* KNa₂ZrF₈ (potassium sodium zirconium fluoride) [P2/m]: DFT-r2SCAN effective mass of electrons along the crystallographic a axis 11 m_0
* Cs₂PdCrS₄ (cesium palladium chromium sulfide) [Fddd]: r2SCAN+rVV10 effective mass of electrons along the crystallographic c axis 4.5 m_0, effective mass of electrons along the crystallographic a axis 5.5 m_0, m_e*[010] 6.5 m_0
* PtI₃ (platinum iodide) [C2/c]: r2SCAN+rVV10 conduction-band effective mass at 13° from [101] 0.32 m_0, m_e*[010] 0.35 m_0, conduction-band effective mass at 24° from [101̄] 0.75 m_0
* LiH₂As₃O₉ [P2₁/c]: DFT-r2SCAN electron effective mass at 12° from the c axis 0.52 m_0, m_e*[010] 0.56 m_0, conduction-band effective mass 12° off the bc-plane normal 0.80 m_0
* GdBiSe₃ (gadolinium bismuth selenide) [R3m]: r2SCAN+rVV10 electron effective mass in the ab plane 0.33 m_0, effective mass of electrons along the crystallographic c axis 1.2 m_0
* CaTi₂WO₈ (calcium titanium tungsten oxide) [C2/m]: DFT-r2SCAN m_e*[010] 1.0 m_0, conduction-band effective mass at 15° from [101] 2.1 m_0, conduction-band effective mass at 10° from [101̄] 2.3 m_0
* Li₂ScReN₄ (lithium scandium rhenium nitride) [I2₁2₁2₁]: DFT-r2SCAN effective mass of electrons along the crystallographic c axis 0.85 m_0, effective mass of electrons along the crystallographic a axis 1.6 m_0, m_e*[010] 2.1 m_0
* Gd₆BCl₁₂ [R3̄]: r2SCAN+rVV10 electron effective mass in the ab plane 1.4 m_0, effective mass of electrons along the crystallographic c axis 2.3 m_0
* Cu₂GeS₃ [Fdd2]: DFT-r2SCAN effective mass of electrons along the crystallographic c axis 0.13 m_0, effective mass of electrons along the crystallographic a axis 0.14 m_0, m_e*[010] 0.15 m_0
* CaLaAgS₃ (calcium lanthanum silver sulfide) [Pnma]: DFT-r2SCAN m_e*[010] 0.90 m_0, effective mass of electrons along the crystallographic c axis 3.0 m_0, effective mass of electrons along the crystallographic a axis 4.0 m_0
* LiPtRhO4 [Imma]: DFT-r2SCAN m_e*[010] 0.83 m_0, effective mass of electrons along the crystallographic a axis 0.90 m_0, effective mass of electrons along the crystallographic c axis 1.0 m_0
* Sr₂(SO₃)(SO₄) [Cm]: DFT-r2SCAN conduction-band effective mass at 20° from [101̄] 1.3 m_0, m_e*[010] 1.4 m_0, conduction-band effective mass at 11° from [101] 3.9 m_0
* CuNiP₂O₇ [C2]: r2SCAN+U m_e*[010] 7.9 m_0, conduction-band effective mass at 2° from [101] 20 m_0, electron effective mass at 21° from the c axis 49 m_0
* KGdSe₄ (potassium gadolinium selenide) [P4/nbm]: r2SCAN+rVV10 electron effective mass in the ab plane 0.38 m_0, effective mass of electrons along the crystallographic c axis 4.8 m_0
* Li₄Y₃InS₈ (lithium yttrium indium sulfide) [R3̄m]: DFT-r2SCAN electron effective mass in the ab plane 0.28 m_0, effective mass of electrons along the crystallographic c axis 0.86 m_0
* KGaP₄O₁₂ [C2/m]: DFT-r2SCAN electron effective mass at 3° from the c axis 0.56 m_0, m_e*[010] 0.63 m_0, conduction-band effective mass 3° off the bc-plane normal 0.65 m_0